We ran MACE-MPA-0 (machine-learned potential) on ZnCdMg₂S₄ (P3m1) and found that its volume is 23.2 Å³/atom.

We ran PBEsol on Ni₂CaSb₂ (I4/mmm) and found that its volume is 19.8 Å³/atom.